Calculated properties

## CoTeO (P4/nmm)
GGA-PBEsol results
remark: doubtful: the run may have ended in a false, metastable or unconverged electronic or spin state
net magnetic moment: 0.66 μB per atom

## Ba2MgF6 (I4/mmm), +0.75% biaxial strain in the (001) plane
HSE06+BSE results
refractive index at 589 nm with excitons: 1.621